When interstitial Al in cubic boron monophosphide (charge +3, no free-carrier scattering, 1e20 defects/cm³) is calculated with r2SCAN + T-matrix and Boltzmann transport (remark: this method missed its lab check on dopants that give free carriers), the lattice thermal conductivity κ_L at 300 K for a boundary mean free path of 20 nm is 25.7 W/m·K, the lattice thermal conductivity κ_L at 300 K for a boundary mean free path of 100 nm is 58.6 W/m·K and the lattice thermal conductivity κ_L at 300 K for a boundary mean free path of 1000 nm is 125 W/m·K.
When Mo on the Ga site in α-gallium sesquioxide (charge +3, no free-carrier scattering, 1e20 defects/cm³) is calculated with r2SCAN + T-matrix and Boltzmann transport (remark: this method missed its lab check on dopants that give free carriers; the defect's scattering is probably a little low; the change in the bonds probably reaches beyond the atoms calculated), the κ_L (⊥ c, 300 K) is 13.1 W/m·K and the lattice thermal conductivity along the c axis at 300 K is 14.0 W/m·K.